Calculated properties

compound, symmetry, system, method, frequency of the lowest Γ-point optical mode (negative values denote imaginary frequencies) [cm^-1]
Rb2TiCl4Br2, I4/m, on the lattice of Rb2ZrCl4Br2, PET-OMat-S+D3(BJ) (machine-learned potential), 19.97
CdZn2HgSeTe3, Cm, -, BEEF-vdW, 20.37
BSeCl, Amm2, -, HSE06+D3, 57.60
W2B (ditungsten boride), I4/mcm, +3% axial strain in the [100] direction, r2SCAN, -94.64